{"formula": "TiZn", "sg": "No. 51", "case": "in the unit cell of TiAl", "xc": "r²SCAN", "electron-phonon coupling constant λ": 0.391, "electrons' mean free path at 300 K [nm]": 3.387}